Computed values

Q: What does DD-PBE0 on HSE06 geometries give for a vanadium atom occupying a Zr lattice site in baddeleyite (O2Zr) (charge 0, spin 1/2, about C1 symmetry, nucleus: V with 6 O at 1.76 to 2.35 Å, part of the defect and with the most spin) (remark: not checked against measurements)?
A: The ⁵¹V quadrupolar coupling constant is -9.93 MHz.

Task: estimate the r2SCAN on HSE06 geometries result for a vanadium atom occupying a Hf lattice site in m-HfO2 (charge -2, spin 3/2, about C1 symmetry, nucleus: V with 6 O at 2.04 to 2.29 Å, part of the defect and with the most spin) (remark: not checked against measurements).
Answer: ⁵¹V quadrupolar coupling constant 0.68 MHz

Task: estimate the r2SCAN on HSE06 geometries result for a complex of a Cl atom occupying a C lattice site and a vanadium atom occupying a Si lattice site in 4H-CSi (P63mc, no. 186) (4H polytype, charge +1, spin 3/2, on the quasi-cubic site of C and the quasi-cubic site of Si, about Cs symmetry, nucleus: V with 4 C at 1.98 to 2.43 Å and 1 Cl at 2.35 Å, part of the defect and with the most spin) (remark: not checked against measurements).
Answer: ⁵¹V quadrupolar coupling constant -4.64 MHz